crystal  symmetry  case  functional  remark  result
GaF(OH)(H2O)4⁺ (aq)  -  S = 0 state in an octahedral environment  B3LYP-D4/C-PCM with no outer waters  -  bond length from Ga to F 1.844 Å; bond length from Ga to hydroxide 1.853 Å; shortest bond length from Ga to water 2.068 Å; longest bond length from Ga to water 2.090 Å
freestanding (11-20)-oriented film of wurtzite ZnO (P63mc, 10 cation layers thick)  -  after adsorption of 2 H2O per 29 Å² on each of the two surfaces  r²SCAN+rVV10  not checked against measurements; sensitive to the arrangement of H; the k-mesh can miss a band edge  electron affinity (from the bulk band edge, face with the higher vacuum level) 4.51 eV; electron affinity (from the bulk band edge, face with the lower vacuum level) 4.49 eV
hydroxylated (-111) surface of monoclinic HfO2 with 2.3 terminal and 2.3 bridging OH groups per nm²  -  surface O atom (bonded to O and 3 Hf; 1.4 Å below the adsorbate-free surface's top heavy atom) beside reacted F2 (split into 2 × F (on Hf)), coverage = 0.76/nm2  PBEsol ΔSCF on r²SCAN+rVV10 geometries  its lab check passed, but had no case like this; other products may be lower; less sure, as electrons probably drifted into a level that the hole pulls down  core-level O 1s binding energy (from the vacuum level of the adsorbate-free surface, calibrated to one measured line) 538.24 eV; core-level O 1s binding-energy shift (relative to the substrate's own line) 2.89 eV
dissociation of adsorbed N2 into 2 adsorbed N atoms on Ni(111)  -  -  r²SCAN+rVV10//rev-vdW-DF2  not checked against measurements  reaction energy (each species adsorbed separately) 0.10 eV
InGaZnO4 in a low-density amorphous state at 4.75 g/cm³  -  O atom (bonded to 2 In and 2 Zn; 2.95 Å from the defect) at an O vacancy holding one H (charge -1; as H on metal; the missing O was bonded to 3 In; nearest metals In at 2.0 Å, In at 2.2 Å, In at 2.3 Å, Ga at 3.2 Å and Zn at 3.6 Å)  HSE06 on r²SCAN geometries  such values missed their lab check; a learned potential made the glass; it may ionize in a larger cell; metals trap two of the electrons, and in HSE06 such forms are almost never as stable as charge +1; the sign means little, as η is near 1  quadrupole coupling C_Q of ¹⁷O -2.22 MHz
t-phase Hf0.5Zr0.5O2 (space group P42/nmc) with 6.25 cation% Ti  -  on a (111) polar-phase template at +2% epitaxial strain, in its own energetically favored orientation, one Hf15Zr15Ti2O64 quasirandom configuration  r²SCAN+rVV10  the tetragonal cell is distorted, and is tetragonal only on average  mean Born effective charge of Ti 5.23 e; mean Born effective charge of Hf 5.28 e; mean Born effective charge of Zr 5.37 e; mean Born effective charge of O -2.66 e
rearranged fluorinated m-ZrO2(-111) with surface F, after 4.5 O/nm² are each replaced by 2 F  -  A = 1.33 nm² per surface cell  r²SCAN+rVV10  a rebuilt layer, which a real surface needn't reach  shift of the vacuum level from the unmodified surface (against the potential deep in the slab) -0.61 eV
bare ruthenium(0001)  -  reaction MoO2Cl2 → MoO2Cl* + Cl* at a full inhibitor layer of (dimethylamino)trimethylsilane (bound by SiMe3(NMe2) → SiC5H14N* + ½ H2; 1.9 per nm²), less one molecule per cell,, slab cell with a surface area of 1.57 nm²  rev-vdW-DF2//r²SCAN+rVV10  not checked against measurements  reaction energy (from the separated reactants to the adsorbed products) -3.16 eV
AlAuY  Pnma, no. 62  r2SCAN-relaxed structure, b < a < c  DFT (r2SCAN)  -  ballistic conductance per area (across the (001) plane) 0.327 ×10¹⁵ S/m²; ballistic conductance per area (across the (100) plane) 0.321 ×10¹⁵ S/m²; ballistic conductance per area (across the (010) plane) 0.555 ×10¹⁵ S/m²; ballistic conductance per area (across the (110) plane) 0.496 ×10¹⁵ S/m²; ballistic conductance per area (across the (101) plane) 0.329 ×10¹⁵ S/m²; ballistic conductance per area (across the (011) plane) 0.519 ×10¹⁵ S/m²
GaF3(01-12) with one added GaF3 unit  -  reaction Ga(CH3)2* + F* + Al(CH3)3(g) → Ga(CH3)3* + AlF(CH3)2(g) at the added Ga atom (originally bonded to 6 F), A = 2.01 nm² per surface cell  rev-vdW-DF2//r²SCAN+rVV10  not checked against measurements; a state may be metastable  reaction energy of the ligand's uptake -0.31 eV
the gas-phase reaction Mo(NMe2)4 → MoH(NMe2)3 + MeN=CH2  -  -  r²SCAN-D4//PBE0-D3(BJ)  not checked against measurements; the saddle lies below the separated products; the products need a change of spin  activation enthalpy at 298 K (one step) 95.2 kJ/mol
STHs (O-O peroxide defect, q = +2) in a-In-Zn-O (In/Zn = 5/1)  -  charge +2, as a peroxide ion, with O bonded to Zn at 1.98 Å, In at 2.16 Å, and O bonded to In at 2.16 Å, In at 2.34 Å  DFT (r2SCAN)  a learned potential made the glass  O-O bond length 1.476 Å; highest harmonic wavenumber of the defect's atoms, with the host held 867 cm-1; mean Bader charge of that O -0.69 e
initially clean Al(100) after adsorption of 3.1 H atoms per nm²  -  A = 1.27 nm² per surface cell  rev-vdW-DF2//r²SCAN+rVV10  r2SCAN+rVV10 missed its lab check on level shifts  work function 4.40 eV; change in work function from the unmodified surface -0.04 eV
InP  F-43m, no. 216  1/6[11-2](111) slip, glide-set plane neighbouring an intrinsic fault, as for twin growth  DFT (r2SCAN)  -  slip vector length 2.412 Å
clean InN(10-10)  -  reaction Ge (adatom) + In (top layer) → Ge (top layer) + In (adatom) (an adatom's exchange into the top layer), 1.61 nm² cell  transition-state theory on rev-vdW-DF2//r²SCAN+rVV10  not checked against measurements  log10 of the rate constant of crossing the barrier in s⁻¹ (400 °C) 7.4; log10 of the rate constant of crossing the barrier in s⁻¹ (550 °C) 8.3; log10 of the rate constant of crossing the barrier in s⁻¹ (700 °C) 8.9
zinc–tin neutral-atom pair in isolation  -  lowest-lying state found, measured from the free-atom dissociation limit  scalar-relativistic Hartree-Fock  not checked against measurements  interaction energy (1.3 Å apart) 44.37 eV; interaction energy (1.4 Å apart) 29.21 eV; interaction energy (1.5 Å apart) 19.50 eV; interaction energy (1.6 Å apart) 13.12 eV; interaction energy (1.8 Å apart) 5.931 eV; interaction energy (2 Å apart) 2.530 eV
Ta(NH3)Br5* → Ta(NH2)Br5* + H* on the N-terminated ε-TaN(10-11) surface  -  -  harmonic transition-state theory on r²SCAN+rVV10//rev-vdW-DF2  the same calculation in rev-vdW-DF2 missed its lab check on barriers  log10 of the forward rate constant in s⁻¹ (200 °C) 11.0; log10 of the forward rate constant in s⁻¹ (300 °C) 11.2; log10 of the forward rate constant in s⁻¹ (400 °C) 11.5; log10 of the backward rate constant in s⁻¹ (300 °C, per site at unit coverages) -3.8
amorphous In-Ga-Zn oxide (In:Ga:Zn = 2:1:2)  -  Ga atom (bonded to 4 O; 3.61 Å from the defect) at an O vacancy (charge 0; the missing O was bonded to 1 In, 1 Ga and 2 Zn; nearest metals Zn at 1.6 Å, Ga at 1.8 Å, Zn at 1.8 Å, In at 2.9 Å and Zn at 3.4 Å)  DFT (r2SCAN)  such values missed their lab check; a learned potential made the glass  quadrupole coupling C_Q of ⁷¹Ga -20.5 MHz; field-gradient asymmetry η 0.44
bare germanium (001) wafer surface, 2×1 reconstructed  -  reaction C2H2(g) → C2H2* (addition to dangling bonds; one C atom bonds to each site) at the two atoms of one dimer (bare Ge and bare Ge), lateral cell area of 2.56 nm²  transition-state theory on HSE06-D3(BJ)//r²SCAN+rVV10  r2SCAN+rVV10 missed its lab check on barriers  log10 of the rate of crossing the barrier in s⁻¹ (from the gas at 1 Torr, per free site, 300 °C) 4.7; log10 of the rate of crossing the barrier in s⁻¹ (from the gas at 1 Torr, per free site, 400 °C) 4.4; log10 of the rate of crossing the barrier in s⁻¹ (from the gas at 1 Torr, per free site, 500 °C) 4.2; log10 of the rate constant of crossing the barrier in s⁻¹ (from the adsorbed state, 300 °C) 9.5; log10 of the rate constant of crossing the barrier in s⁻¹ (from the adsorbed state, 400 °C) 9.9; log10 of the rate constant of crossing the barrier in s⁻¹ (from the adsorbed state, 500 °C) 10.1
amorphous In-Ga oxide (In:Ga = 1:5)  -  O atom (of a hydroxyl; neighbours Ga at 1.94 Å (which has 5 O), In at 2.18 Å (5 O); H at 0.965 Å; 0.96 Å from the defect) at interstitial H (charge -1; as a hydroxyl; nearest metals Ga at 2.4 Å, Ga at 2.7 Å, In at 2.7 Å, Ga at 2.9 Å and Ga at 3.6 Å)  HSE06 ΔSCF on r²SCAN geometries  a learned potential made the glass; metals trap two of the electrons, and in HSE06 such forms are almost never as stable as charge +1; includes a lasting rearrangement of the glass; without the cell's charged background, about 0.2 eV higher per unit of positive charge  core-level O 1s binding-energy shift (relative to its element's mean in the defect-free film) 0.79 eV
α-Al2O3  -  W(Al) defect  DFT (r2SCAN)  the spin is unsure  unpaired electrons (charge +3) 0.0; unpaired electrons (charge +2) 1; unpaired electrons (charge +1) 2; unpaired electrons (charge 0) 3; unpaired electrons (charge -1) 2; unpaired electrons (charge -2) 1
Mg solute at the Σ5 (310)[001] STGB in bcc Mo  -  substitutional solute on the Mo site, 3.19 atoms nm⁻²  DFT (r2SCAN)  -  shortest Mg-Mo distance 2.71 Å; Bader charge of the Mg solute 1.54 e; expansion normal to the boundary, relative to the clean one 0.07 Å
gas-phase dissociative ionization e⁻ + SbH2Ph → SbH2⁺ + Ph + 2 e⁻  -  -  CCSD(T)//ωB97X-D3(BJ)  not checked against measurements  thermochemical threshold energy at 0 K 11.42 eV
Sb2Te3  R-3m, no. 166  cleavage along the (0001) plane, tetradymite structure, cut between atomic planes 2.98 Å apart, with Te outermost on both sides  rev-vdW-DF2 on rescaled r²SCAN+rVV10 geometries  not checked against measurements  relaxed work of separation (both faces together, in the 1×1 cell) 0.359 J/m²; rigid work of separation (both faces together, unrelaxed) 0.357 J/m²; peak traction (in rigid separation, estimated at r2SCAN+rVV10's peak opening) 1.44 GPa